{"formula": "CuGaI₄", "sg": "Pban", "xc": "DFT-r2SCAN", "electron density-of-states effective mass [m_e]": 0.35, "m*_e along the lightest axis [m_e]": 0.32, "maximum directional electron effective mass [m_e]": 0.43, "interband spacing to the next-higher band at the electron band edge [eV]": 0.61, "hole DOS mass [m_e]": 3.15, "hole effective mass in the lightest direction [m_e]": 1.04}
{"formula": "indium oxyiodide", "sg": "Pmmn", "xc": "DFT-r2SCAN", "electron density-of-states effective mass [m_e]": 0.23, "m*_e along the lightest axis [m_e]": 0.20, "maximum directional electron effective mass [m_e]": 0.29, "interband spacing to the next-higher band at the electron band edge [eV]": 2.23, "hole DOS mass [m_e]": 3.58, "hole effective mass in the lightest direction [m_e]": 0.39}
{"formula": "AgZn₂GaTe₄", "sg": "I-42m", "xc": "r2SCAN+rVV10", "electron density-of-states effective mass [m_e]": 0.10, "m*_e along the lightest axis [m_e]": 0.11, "maximum directional electron effective mass [m_e]": 0.11, "interband spacing to the next-higher band at the electron band edge [eV]": 1.12, "hole DOS mass [m_e]": 0.91, "hole effective mass in the lightest direction [m_e]": 0.51}
{"formula": "Tl₂NiSiS₄", "sg": "I4/mcm", "xc": "r2SCAN+rVV10", "electron density-of-states effective mass [m_e]": 1.325, "m*_e along the lightest axis [m_e]": 0.145, "maximum directional electron effective mass [m_e]": 1.349, "interband spacing to the next-higher band at the electron band edge [eV]": 0.46, "hole DOS mass [m_e]": 0.754, "hole effective mass in the lightest direction [m_e]": 0.574}
{"formula": "SrCaGe", "sg": "Pnma", "xc": "r2SCAN+rVV10", "electron density-of-states effective mass [m_e]": 0.40, "m*_e along the lightest axis [m_e]": 0.13, "maximum directional electron effective mass [m_e]": 0.82, "interband spacing to the next-higher band at the electron band edge [eV]": 0.79, "hole DOS mass [m_e]": 1.81, "hole effective mass in the lightest direction [m_e]": 0.37}
{"formula": "InPS₄", "sg": "I-4", "xc": "DFT-r2SCAN", "electron density-of-states effective mass [m_e]": 0.48, "r2SCAN conduction-band effective mass in the lightest direction [m_e]": 0.46, "maximum directional electron effective mass [m_e]": 0.61, "interband spacing to the next-higher band at the electron band edge [eV]": 0.63, "hole DOS mass [m_e]": 1.63, "hole effective mass in the lightest direction [m_e]": 0.75}
{"formula": "RbCuSc2Se4", "sg": "Cmcm", "xc": "r2SCAN+rVV10", "electron density-of-states effective mass [m_e]": 1.46, "m*_e along the lightest axis [m_e]": 0.40, "maximum directional electron effective mass [m_e]": 3.13, "interband spacing to the next-higher band at the electron band edge [eV]": 0.13, "hole DOS mass [m_e]": 0.70, "hole effective mass in the lightest direction [m_e]": 0.32}
{"formula": "KAgO", "sg": "Cmme", "xc": "DFT-r2SCAN", "electron density-of-states effective mass [m_e]": 1.497, "m*_e along the lightest axis [m_e]": 0.582, "maximum directional electron effective mass [m_e]": 2.074, "interband spacing to the next-higher band at the electron band edge [eV]": 1.26, "hole DOS mass [m_e]": 1.361, "hole effective mass in the lightest direction [m_e]": 0.488}
{"formula": "InGeS₃", "sg": "R-3", "xc": "r2SCAN+rVV10", "electron density-of-states effective mass [m_e]": 0.22, "m*_e along the lightest axis [m_e]": 0.19, "maximum directional electron effective mass [m_e]": 0.35, "interband spacing to the next-higher band at the electron band edge [eV]": 1.20, "hole DOS mass [m_e]": 1.99, "hole effective mass in the lightest direction [m_e]": 0.84}
{"formula": "GaSeBr", "sg": "P3m1", "xc": "r2SCAN+rVV10", "electron density-of-states effective mass [m_e]": 0.20, "m*_e along the lightest axis [m_e]": 0.16, "maximum directional electron effective mass [m_e]": 0.35, "interband spacing to the next-higher band at the electron band edge [eV]": 3.52, "hole DOS mass [m_e]": 3.94, "hole effective mass in the lightest direction [m_e]": 1.76}
{"formula": "BeGeO3", "sg": "C2/m", "xc": "DFT-r2SCAN", "electron density-of-states effective mass [m_e]": 0.41, "m*_e along the lightest axis [m_e]": 0.35, "maximum directional electron effective mass [m_e]": 0.50, "interband spacing to the next-higher band at the electron band edge [eV]": 1.88, "hole DOS mass [m_e]": 13.01, "hole effective mass in the lightest direction [m_e]": 0.77}
{"formula": "2H-LiNbSe₂", "xc": "DFT-r2SCAN", "electron density-of-states effective mass [m_e]": 1.90, "m*_e along the lightest axis [m_e]": 0.46, "maximum directional electron effective mass [m_e]": 0.68, "interband spacing to the next-higher band at the electron band edge [eV]": 0.74, "hole DOS mass [m_e]": 0.67, "hole effective mass in the lightest direction [m_e]": 0.66}
{"formula": "SrHfN₂", "sg": "P4/nmm", "xc": "DFT-r2SCAN", "electron density-of-states effective mass [m_e]": 1.05, "m*_e along the lightest axis [m_e]": 0.24, "interband spacing to the next-higher band at the electron band edge [eV]": 0.74, "hole DOS mass [m_e]": 2.13, "hole effective mass in the lightest direction [m_e]": 0.48, "highest hole effective mass in any crystal direction [m_e]": 10.23}
{"formula": "Cd₇In₂Te₁₀", "sg": "C2", "xc": "r2SCAN+rVV10", "electron density-of-states effective mass [m_e]": 0.11, "m*_e along the lightest axis [m_e]": 0.12, "maximum directional electron effective mass [m_e]": 0.12, "interband spacing to the next-higher band at the electron band edge [eV]": 0.78, "hole DOS mass [m_e]": 1.88, "hole effective mass in the lightest direction [m_e]": 0.77}
{"formula": "BiInS₂Cl₂", "sg": "P2₁/m", "xc": "DFT-r2SCAN", "electron density-of-states effective mass [m_e]": 0.43, "r2SCAN conduction-band effective mass in the lightest direction [m_e]": 0.25, "maximum directional electron effective mass [m_e]": 0.89, "interband spacing to the next-higher band at the electron band edge [eV]": 0.64, "hole DOS mass [m_e]": 5.96, "hole effective mass in the lightest direction [m_e]": 1.48}
{"formula": "beta-sodium gallate", "xc": "DFT-r2SCAN", "electron density-of-states effective mass [m_e]": 0.37, "m*_e along the lightest axis [m_e]": 0.36, "maximum directional electron effective mass [m_e]": 0.39, "interband spacing to the next-higher band at the electron band edge [eV]": 3.74, "hole DOS mass [m_e]": 4.59, "hole effective mass in the lightest direction [m_e]": 1.89}
{"formula": "Mn₃SnTe₄", "sg": "R-3m", "xc": "r2SCAN+rVV10", "electron density-of-states effective mass [m_e]": 3.39, "m*_e along the lightest axis [m_e]": 0.89, "maximum directional electron effective mass [m_e]": 1.44, "interband spacing to the next-higher band at the electron band edge [eV]": 0.11, "hole DOS mass [m_e]": 0.82, "hole effective mass in the lightest direction [m_e]": 0.19}
{"formula": "ThTe2Br2", "sg": "C2/m", "xc": "r2SCAN+rVV10", "electron density-of-states effective mass [m_e]": 1.51, "m*_e along the lightest axis [m_e]": 0.09, "maximum directional electron effective mass [m_e]": 17.72, "interband spacing to the next-higher band at the electron band edge [eV]": 1.15, "hole DOS mass [m_e]": 2.67, "hole effective mass in the lightest direction [m_e]": 0.44}
{"formula": "NiCr₂S₄", "sg": "C2/m", "xc": "r2SCAN+rVV10", "electron density-of-states effective mass [m_e]": 1.07, "m*_e along the lightest axis [m_e]": 0.44, "maximum directional electron effective mass [m_e]": 2.02, "interband spacing to the next-higher band at the electron band edge [eV]": 1.19, "hole DOS mass [m_e]": 1.45, "hole effective mass in the lightest direction [m_e]": 0.27}
{"formula": "jimboite (manganese orthoborate)", "xc": "r2SCAN+U", "electron density-of-states effective mass [m_e]": 0.48, "closest approach in energy of the next band to the lowest conduction band in the vicinity of the CBM [eV]": 0.88, "m*_e along the lightest axis [m_e]": 0.40, "maximum directional electron effective mass [m_e]": 0.54, "interband spacing to the next-higher band at the electron band edge [eV]": 0.97, "hole DOS mass [m_e]": 12.08}
{"formula": "Li2HgO2", "sg": "I4/mmm", "xc": "r2SCAN+rVV10", "electron density-of-states effective mass [m_e]": 4.46, "m*_e along the lightest axis [m_e]": 0.69, "maximum directional electron effective mass [m_e]": 45.15, "interband spacing to the next-higher band at the electron band edge [eV]": 1.98, "hole DOS mass [m_e]": 3.77, "hole effective mass in the lightest direction [m_e]": 0.97}
{"formula": "CaSb₂S₃I₂", "sg": "C2/m", "xc": "r2SCAN+rVV10", "electron density-of-states effective mass [m_e]": 1.14, "m*_e along the lightest axis [m_e]": 0.16, "maximum directional electron effective mass [m_e]": 23.08, "interband spacing to the next-higher band at the electron band edge [eV]": 0.55, "hole DOS mass [m_e]": 5.36, "hole effective mass in the lightest direction [m_e]": 1.23}
{"formula": "NbSeBr", "sg": "R3m", "xc": "r2SCAN+D4", "electron density-of-states effective mass [m_e]": 4.55, "closest approach in energy of the next band to the lowest conduction band in the vicinity of the CBM [eV]": 0.10, "m*_e along the lightest axis [m_e]": 3.71, "maximum directional electron effective mass [m_e]": 3.88, "interband spacing to the next-higher band at the electron band edge [eV]": 0.42, "hole DOS mass [m_e]": 7.57}
{"formula": "SrPbS2", "sg": "R-3m", "xc": "DFT-r2SCAN", "electron density-of-states effective mass [m_e]": 0.36, "m*_e along the lightest axis [m_e]": 0.25, "maximum directional electron effective mass [m_e]": 0.87, "interband spacing to the next-higher band at the electron band edge [eV]": 1.39, "hole DOS mass [m_e]": 0.43, "hole effective mass in the lightest direction [m_e]": 0.45}
{"formula": "CuAl₅Se₈", "sg": "F-43m", "xc": "DFT-r2SCAN", "electron density-of-states effective mass [m_e]": 0.17, "m*_e along the lightest axis [m_e]": 0.19, "maximum directional electron effective mass [m_e]": 0.19, "interband spacing to the next-higher band at the electron band edge [eV]": 0.22, "hole DOS mass [m_e]": 6.49, "hole effective mass in the lightest direction [m_e]": 1.13}
{"formula": "alpha-gallium germanium telluride", "xc": "r2SCAN+D4", "electron density-of-states effective mass [m_e]": 0.32, "closest approach in energy of the next band to the lowest conduction band in the vicinity of the CBM [eV]": 0.59, "m*_e along the lightest axis [m_e]": 0.16, "maximum directional electron effective mass [m_e]": 0.26, "interband spacing to the next-higher band at the electron band edge [eV]": 0.63, "hole DOS mass [m_e]": 0.38}
{"formula": "In7Te10", "sg": "R32", "xc": "r2SCAN+rVV10", "electron density-of-states effective mass [m_e]": 1.25, "m*_e along the lightest axis [m_e]": 0.54, "maximum directional electron effective mass [m_e]": 1.29, "interband spacing to the next-higher band at the electron band edge [eV]": 0.35, "hole DOS mass [m_e]": 5.47, "hole effective mass in the lightest direction [m_e]": 2.73}
{"formula": "Ca₂PbI₆", "sg": "R-3m", "xc": "DFT-r2SCAN", "electron density-of-states effective mass [m_e]": 0.65, "m*_e along the lightest axis [m_e]": 0.31, "interband spacing to the next-higher band at the electron band edge [eV]": 0.77, "hole DOS mass [m_e]": 5.10, "hole effective mass in the lightest direction [m_e]": 2.31, "highest hole effective mass in any crystal direction [m_e]": 4.34}
{"formula": "RhTeBr", "sg": "C2/m", "xc": "r2SCAN+rVV10", "electron density-of-states effective mass [m_e]": 1.55, "m*_e along the lightest axis [m_e]": 0.34, "maximum directional electron effective mass [m_e]": 0.78, "interband spacing to the next-higher band at the electron band edge [eV]": 0.59, "hole DOS mass [m_e]": 2.15, "hole effective mass in the lightest direction [m_e]": 0.67}
{"formula": "monoclinic GeP", "sg": "C2/m", "xc": "r2SCAN+rVV10", "electron density-of-states effective mass [m_e]": 0.79, "m*_e along the lightest axis [m_e]": 0.29, "maximum directional electron effective mass [m_e]": 0.99, "interband spacing to the next-higher band at the electron band edge [eV]": 0.71, "hole DOS mass [m_e]": 0.91, "hole effective mass in the lightest direction [m_e]": 0.17}
{"formula": "CaIr₂P₂", "sg": "P3₂21", "xc": "r2SCAN+rVV10", "electron density-of-states effective mass [m_e]": 4.19, "m*_e along the lightest axis [m_e]": 0.84, "maximum directional electron effective mass [m_e]": 1.19, "interband spacing to the next-higher band at the electron band edge [eV]": 0.41, "hole DOS mass [m_e]": 2.88, "hole effective mass in the lightest direction [m_e]": 0.60}
{"formula": "SrMg5Sb2As2", "sg": "P-3m1", "xc": "r2SCAN+rVV10", "electron density-of-states effective mass [m_e]": 1.59, "m*_e along the lightest axis [m_e]": 0.27, "maximum directional electron effective mass [m_e]": 1.97, "interband spacing to the next-higher band at the electron band edge [eV]": 0.36, "hole DOS mass [m_e]": 2.32, "hole effective mass in the lightest direction [m_e]": 0.83}